Calculated properties

Task: estimate the r2SCAN result for CuPtW (space group No. 129) (-1% equibiaxial strain in (110)).
Answer: ε$_{⊥}$ (normal to the (110) plane) 1.214 %